Crystal & Space group & System & Functional & Remark & Result \\
\hline
tetragonal barium metatitanate & - & Pd incorporated on the Ti sublattice (Pd_Ti) & r2SCAN with HSE06 band edges & the perfect host is probably unstable at 0 K; a further charge may be stable & highest stable charge state 0.00 e \\
AlGa₇As₈ & No. 216 & Mg incorporated on the Al sublattice (Mg_Al), an ordered alloy & r2SCAN with HSE06 band edges & this method missed its lab check & highest stable charge state 0.00 e; lower end of the stable charge-state range -1 e \\
Zn₄SeS₃ & No. 215 & P incorporated on the S sublattice (P_S), an ordered alloy & r2SCAN with HSE06 band edges & this method missed its lab check & highest stable charge state 1 e; lower end of the stable charge-state range -1 e \\
CuAu-ordered AlGaAs₂ & - & Nb incorporated on the Ga sublattice (Nb_Ga), an ordered alloy & DD-RSH-CAM & a charge may not be stable & highest stable charge state 2 e; lower end of the stable charge-state range -1 e \\
AlGaSb₂ & No. 115 & Zn incorporated on the Ga sublattice (Zn_Ga), an ordered alloy & DD-RSH-CAM & this method missed its lab check & highest stable charge state 0.00 e; lower end of the stable charge-state range -1 e \\
zinc-blende BP & F-43m & Cd on B's site & HSE06 & not checked against measurements & highest stable charge state 1 e; lower end of the stable charge-state range -1 e \\
Al₈SbAs₇ & No. 216 & Te incorporated on the Sb sublattice (Te_Sb), an ordered alloy & HSE06 & this method missed its lab check & highest stable charge state 1 e; lower end of the stable charge-state range 0.00 e \\
InAl3As4 & P-43m & Ru on Al's site, an ordered alloy & HSE06 & - & highest stable charge state 1 e \\
MgZnO2 & Pmc21 & interstitial Cu, an ordered alloy & DD-RSH-CAM & a lower state may be missing; a charge may not be stable; this method missed its lab check & highest stable charge state 3 e \\
LiNbO3-type lithium metatantalate & - & Ba incorporated on the Li sublattice (Ba_Li) & HSE06 & a lower state may be missing; a further charge may be stable; this method missed its lab check & highest stable charge state 1 e; lower end of the stable charge-state range 0.00 e \\
luzonite AlGa₃As₄ & - & C incorporated on the As sublattice (C_As), an ordered alloy & r2SCAN with HSE06 band edges & this method missed its lab check & highest stable charge state 0.00 e; lower end of the stable charge-state range -1 e \\
Bi₃SbTe₆ & No. 166 & Cr interstitial (Crᵢ), an ordered alloy & DD-RSH-CAM & a lower state may be missing; a further charge may be stable; this method missed its lab check & highest stable charge state 2 e; lower end of the stable charge-state range 0.00 e \\
zinc-blende ZnS & - & Gd incorporated on the Zn sublattice (Gd_Zn) & r2SCAN with HSE06 band edges & this method missed its lab check & highest stable charge state 1 e; lower end of the stable charge-state range 0.00 e \\
monoclinic diarsenic tritelluride & - & Mn incorporated on the As sublattice (Mn_As), on the 4i site with 6 Te neighbours at a mean 2.88 Å & r2SCAN+rVV10 with HSE06 band edges & this method missed its lab check & highest stable charge state 1 e; lower end of the stable charge-state range -1 e \\
Zn2SnO4 & P4122 & Gd on Sn's site & r2SCAN with HSE06 band edges & this method missed its lab check & highest stable charge state 1 e; lower end of the stable charge-state range -1 e \\
beta-gallium sesquioxide & - & Mg incorporated on the Ga sublattice (Mg_Ga), on the 4i site with 6 O neighbours at a mean 2.00 Å & r2SCAN with HSE06 band edges & this method missed its lab check & highest stable charge state 1 e \\
Al2SbAs & P-4m2 & interstitial Ag, an ordered alloy & r2SCAN+rVV10 with HSE06 band edges & a lower state may be missing & highest stable charge state 1 e; lower end of the stable charge-state range 0.00 e \\
orthorhombic diantimony triselenide & - & C interstitial (Cᵢ) & r2SCAN+rVV10 with HSE06 band edges & a lower state may be missing & highest stable charge state 4 e; lower end of the stable charge-state range -2 e \\
ZnMgSe₂ & No. 115 & Ru incorporated on the Zn sublattice (Ru_Zn), an ordered alloy & DD-RSH-CAM & - & highest stable charge state 2 e; lower end of the stable charge-state range -1 e \\
Sb_Se in free-standing monolayer 1T-ZrSe₂ & - & - & dielectric-dependent range-separated hybrid r2SCAN & a further charge may be stable & most positive stable charge state 2 e; lowest accessible stable charge state q -1 e \\
hexagonal molybdenum(IV) telluride & - & Sc incorporated on the Mo sublattice (Sc_Mo) & HSE06 & not checked against measurements & highest stable charge state 0.00 e \\
HfSiO4 & I41/amd & interstitial Ni & HSE06 & a lower state may be missing; a charge may not be stable; a further charge may be stable; this method missed its lab check & highest stable charge state 3 e \\
Y₃Al₅O₁₂ garnet & - & Fe incorporated on the Y sublattice (Fe_Y) & DD-RSH-CAM & the carriers may be the host's own; a charge may not be stable; a further charge may be stable; this method missed its lab check & highest stable charge state 3 e \\
orthorhombic diantimony trisulfide & - & Si incorporated on the S sublattice (Si_S), on the 4c site with 3 Sb neighbours at a mean 2.75 Å & r2SCAN+rVV10 with HSE06 band edges & a lower state may be missing; a further charge may be stable & highest stable charge state 4 e; lower end of the stable charge-state range -2 e \\
zirconium(IV) silicate (ZrSiO₄) & No. 141 & Ag incorporated on the Si sublattice (Ag_Si) & DD-RSH-CAM & the carriers may be the host's own; a charge may not be stable; a further charge may be stable & highest stable charge state 3 e \\
3R-moly disulfide & No. 160 & Sr incorporated on the Mo sublattice (Sr_Mo) & DD-RSH-CAM & a further charge may be stable & highest stable charge state 0.00 e \\
argutite (germanium(IV) oxide) & - & Ar interstitial (Arᵢ) & DD-RSH-CAM & the carriers may be the host's own; a lower state may be missing; the guest may have taken a host atom's site; this method missed its lab check & highest stable charge state 2 e \\
CdMg₃Te₄ & No. 215 & Cu incorporated on the Cd sublattice (Cu_Cd), an ordered alloy & HSE06 & a charge may not be stable; this method missed its lab check & highest stable charge state 1 e \\
YAl3N4 & Cm & Rh on Al's site, an ordered alloy, on the 2a site with 4 N neighbours at a mean 1.95 Å & DD-RSH-CAM & - & highest stable charge state 2 e; lower end of the stable charge-state range -2 e \\
Ge₄SeS₃ & No. 2 & Bi incorporated on the Se sublattice (Bi_Se), an ordered alloy & r2SCAN+rVV10 with HSE06 band edges & a further charge may be stable; this method missed its lab check & highest stable charge state 0.00 e; lower end of the stable charge-state range -1 e \\
B-diniobium pentoxide & - & Ar interstitial (Arᵢ) & HSE06 & a lower state may be missing; the carriers may be the host's own; a further charge may be stable; this method missed its lab check & highest stable charge state 4 e \\
Al₄Sb₃As & No. 215 & Pd interstitial (Pdᵢ), an ordered alloy & r2SCAN+rVV10 with HSE06 band edges & a lower state may be missing & highest stable charge state 1 e; lower end of the stable charge-state range 0.00 e \\